Simulation summary

Calculations on orthorhombic-II ZrO2 with SevenNet-l3i5 (machine-learned potential) yield an E_form of -3.25 eV/atom. Measurements on ZrO2 (baddeleyite, P21/c) find a formation enthalpy of -258.2 kcal/mol.
With GGA-PBEsol, we obtain for orthorhombic Co2Si an E_form of -0.54 eV/atom. Experimentally, it has a formation enthalpy of -27.6 kcal/mol (Co2Si type, orthorhombic).